DFT results

crystal  space group  system  method  remark  result
tetragonal Hf3ZrO8  P-4m2  +2% biaxial strain in the (100) plane  GGA-PBE  -  hole mass (harmonic mean over directions) 1.303 m_e; energy relative to the unstrained cell 6.115 meV/atom; mean in-plane stress, positive in tension 4.321 GPa
trigonal WSiC2  P3m1  -2% biaxial strain in the (0001) plane  GGA-PBEsol  -  density of states within about 0.2 eV of the Fermi level 0.410 states/eV per atom
rock-salt sodium hydride  -  -  GGA-PBEsol  -  static permittivity 9.6
VMoO5  -  sheet  HSE03  doubtful  net moment 0.14 μB/atom
cubic Ni20Zn3B6  Fm-3m  -  GGA-PBE  -  net moment 0.00 μB/atom
tetragonal CdN2  I4/mmm  -  GGA-PBEsol  -  mean electron mass 2.54 m_e
monoclinic PtWSe4  P2/m  -  rev-vdW-DF2  -  mean distance from the Pt site to its 6 nearest neighbours 2.553 Å
SnP2S6  -  ultrathin sheet, +4% biaxial strain in its plane  GGA-PBE  -  energy relative to the unstrained cell 15.19 meV/atom; mean in-plane stress, positive in tension 1.638 N/m
Co4GeSi  P-6m2  -  PET-OMat-S (machine-learned potential)  -  volume 11.1 Å³/atom
tetragonal Pb2SSe  P4mm  -  rev-vdW-DF2  -  energy of formation -0.60 eV/atom
orthorhombic lanthanum scandate  Pnma  -  GGA-PBEsol  doubtful  hole mass (harmonic mean over directions) 1.004 m_e
cubic chromium disulfide  Fd-3m  spins alternating (001) planes  GGA-PBEsol  -  net moment 0.00 μB/atom
tetragonal BaPbZr2O6  P4mm  -  GGA-PBEsol  -  volume 14.5 Å³/atom
Ta4NiSi  P4/mcc  -  GGA-PBE  -  net moment 0.00 μB/atom
rock-salt magnesium sulfide  -  -  GGA-PBEsol  -  Poisson's ratio (Hill average) 0.216; longitudinal speed of sound in a polycrystal 7.519 km/s; transverse speed of sound in a polycrystal 4.525 km/s; elastic Debye temperature 575.0 K
monoclinic ZnSnAl4O8  C2/m  -  GGA-PBEsol  -  mean distance from the Zn site to its 6 nearest neighbours 2.134 Å